rhombohedral HgTl3Bi (R3m, no. 160)
functional: r2SCAN+rVV10
density: 11.61 g cm⁻³
formation energy with respect to competing phases: 26 meV/atom
cohesive energy (E_coh): 2.08 eV atom⁻¹
electronic density of states at the Fermi level N(E_F): 0.42 per eV per atom

K3SbSe3S (Cmc21)
functional: r2SCAN+rVV10
density: 3.43 g cm⁻³
formation energy with respect to competing phases: 1 meV/atom
cohesive energy (E_coh): 3.13 eV atom⁻¹

tetragonal BaAg2SnAs (I4mm, no. 107)
functional: r2SCAN+rVV10
density: 7.31 g cm⁻³
cohesive energy (E_coh): 3.55 eV atom⁻¹
electronic density of states at the Fermi level N(E_F): 0.254 per eV per atom

tetragonal ordered Mg0.5Zn0.5Pt (I4/mmm, no. 139)
functional: r2SCAN
density: 13.52 g cm⁻³
formation energy with respect to competing phases: -2 meV/atom
cohesive energy (E_coh): 4.42 eV atom⁻¹
electronic density of states at the Fermi level N(E_F): 0.22 per eV per atom

Li2NiIrH6 (Fm-3m)
functional: r2SCAN
density: 6.06 g cm⁻³
formation energy with respect to competing phases: 43 meV/atom
cohesive energy (E_coh): 3.21 eV atom⁻¹
electronic density of states at the Fermi level N(E_F): 0.14 per eV per atom

triclinic Rb(AsF3)(BF4) (P-1, no. 2)
functional: r2SCAN
density: 3.25 g cm⁻³
formation energy with respect to competing phases: 13 meV/atom
cohesive energy (E_coh): 4.44 eV atom⁻¹

hexagonal Y2O2S
functional: r2SCAN
density: 4.89 g cm⁻³
formation energy with respect to competing phases: -105 meV/atom
cohesive energy (E_coh): 6.89 eV atom⁻¹
experiment: density = 4.9 g/cm³ (hexagonal)

tetragonal Cs2Cd2SnSb (P4mm, no. 99)
functional: r2SCAN
density: 5.44 g cm⁻³
formation energy with respect to competing phases: 64 meV/atom
cohesive energy (E_coh): 1.90 eV atom⁻¹
electronic density of states at the Fermi level N(E_F): 0.24 per eV per atom